First-principles data

Ca7Cu16CrS16 [C2/m] by r2SCANh → largest local moment 3.63 μB, magnetisation μ_0M 0.07 T
LiLa2TaO6 [P21/c] by DFT-HSE06 → calculated min. direct gap 5.64 eV